First-principles data

r²SCAN gives AlSc₇ (space group P3̄m1) a heat of formation of -0.11 eV per atom.
r²SCAN gives ThLi₂Ge₂ (space group P4/nmm) a heat of formation of -0.59 eV per atom.
r²SCAN gives Re₅CN (space group P3̄m1) a heat of formation of -0.09 eV per atom.
r²SCAN predicts that NaBiCd₄O₁₀B₂ (space group Pnma) has a heat of formation of -1.67 eV per atom.
r²SCAN predicts that Cd₄Ir (space group Im3̄m) has a heat of formation of -0.04 eV per atom.
r²SCAN gives SiC (space group P42/mnm) a heat of formation of -0.22 eV per atom. Experimentally, SiC (phase not stated) has a formation enthalpy of -65.3 kJ/mol (298 K, marked uncertain).
r2SCAN+rVV10 gives Mg₃As₂ (trimagnesium diarsenide) (space group I4̄2d) a heat of formation of -0.75 eV per atom. When Mg3As2 (phase not stated) is measured, the formation enthalpy is -440 kJ/mol (298 K, Knudsen effusion mass spectrometry).
r²SCAN predicts that Cu₈Pt (space group P1̄) has a heat of formation of -0.07 eV per atom.
r2SCAN+U gives Fe₆ZnCa₅Te₆O₃₆ (space group P3) a heat of formation of -1.72 eV per atom.
r2SCAN+rVV10 gives Cs₅C₆ (space group C222₁) a heat of formation of 0.01 eV per atom.
r²SCAN gives NaCo3GeO8 (space group R-3m) a heat of formation of -1.44 eV per atom.
r²SCAN predicts that MgZnAlO₅B (space group Pmc2₁) has a heat of formation of -2.69 eV per atom.